Simulation summary

We ran rigid-ion Morse (force field) on rhombohedral barium metatitanate ([0001] axis strained uniaxially by -3%) (remark: doubtful) and found that its E_strained − E_unstrained is 11.59 meV/atom and its uniaxial normal stress (compression negative) is -9.692 GPa.

We ran non-SCC DFTB (tight binding) on orthorhombic tridymite (silicon(IV) oxide) (space group C222₁) (+1.2% (001) biaxial strain) and found that its E_strained − E_unstrained is 0.940 meV/atom and its ⟨σ∥⟩ (tension positive) is 0.898 GPa.

We ran SevenNet-0 (machine-learned potential) on α-aluminum(III) oxide (-1.2% (0001) biaxial strain) and found that its E_strained − E_unstrained is 4.294 meV/atom and its ⟨σ∥⟩ (tension positive) is -6.659 GPa.

When CdCl2 (space group R-3m) (+4.5% biaxial strain in the (0001) plane) is calculated with DFT (LDA), the E_strained − E_unstrained is 19.70 meV/atom and the ⟨σ∥⟩ (tension positive) is 2.943 GPa.